Simulation summary

ordered Mg0.25Zn0.75Te (P-43m) / GGA-PBEsol (remark: doubtful: it includes the strain energy of another functional's geometry) / alloy formation enthalpy from the F-43m parent compounds MgTe and ZnTe: 16.37 meV atom⁻¹